- Ti₂NbNi₃Cu₃Al₃ [Imm2, no. 44]: BEEF-vdW theoretical bandgap 0.00 eV
- Sr-Ca-Ga compound SrCa₂Ga [P4/mmm, no. 123], (110) facet, slab thickness = 5.3 Å: DFT-PBEsol theoretical bandgap 0.00 eV
- SrRh₂O₆ (strontium rhodium oxide) [P3̄1m, no. 162], (112̄0) facet, slab thickness = 7.8 Å: hybrid DFT (HSE06) (remark: doubtful: the cells may be in different spin or electronic states, so their differences needn't come from the stated change) theoretical bandgap 0.54 eV
- Ba₂SrFeO₆ (barium strontium iron oxide) [I4/m, no. 87]: DFT-PBEsol theoretical bandgap 0.00 eV
- Hf₂TeSeH₂I₂ [Pm, no. 6]: evGW0@r2SCAN theoretical bandgap 2.52 eV
- GeSi₂O₆ [C2/c, no. 15]: hybrid DFT (HSE06) theoretical bandgap 6.68 eV
- Hf-Ru-Co compound Hf₅Ru₄Co [P4/mmm, no. 123], (110) facet, slab thickness = 9.1 Å: hybrid DFT (HSE06) theoretical bandgap 0.00 eV
- BiO₂ (bismuth dioxide) [C2/c, no. 15], (110) facet, slab thickness = 10.7 Å: DFT (r2SCAN) theoretical bandgap 0.00 eV [experimental value: bulk BiO2 (monoclinic, C2/c): optical gap = 2.0 eV (powder, UV-Vis diffuse reflectance)]